Within r²SCAN+U, CaY3Mn4O12 (Pm, monoclinic) (at 600 K) is found to have a cubic forces at classical thermal displacements percent of harmonic of 22, a four phonon percent of heat carrying phonons scattering of 8 and a tunnelling percent of conductivity of 36.
Within r2SCAN, BaSr4Au2O8 (I4/mmm) is found to have an energy above hull of 0.0 meV/atom, a cohesive energy of 4.78 eV/atom, a density of 7.16 g/cm³ and a formation energy with spin-orbit coupling of -2.205 eV/atom.
Within r2SCAN, Sn4(C2O4)(PO4)2 (P2_1/c, monoclinic) is found to have an electronic permittivity of 3.55, an ionic permittivity of 9.86, a refractive index of 1.88, a birefringence of 0.149, a reflectance below the gap of 0.094 and an electronic polarisability of 34.0 Å³ per formula unit.
boron nitride (BN) (F-43m, cubic) was studied in r2SCAN, where its highest phonon frequency equals 1302 cm-1, its highest longitudinal phonon frequency at gamma equals 1302 cm-1, its mean phonon frequency equals 857 cm-1, its Debye temperature of the mean phonon frequency equals 1645 K, its widest phonon gap equals 0 cm-1 and its zero point energy equals 159.4 meV/atom. Measurements on it find a zone-centre LO phonon of 1305 cm⁻¹ (cubic, zinc blende, 298 K, Raman scattering) and a Debye temperature of 1730 K (cubic, zinc blende).